Calculated properties

At the DFT (LDA) level, the (100) surface of Ga3Al2As5 [I-4m2] (8.0 Å film) shows an electron affinity of 4.1 eV.